{"compound": "PH3 adsorbed at the Zn site of MgO(001) under −3% strain", "method": "PBE-D3", "distance from the adsorption site [Å]": 2.87, "shift of the vacuum level [eV]": -0.33}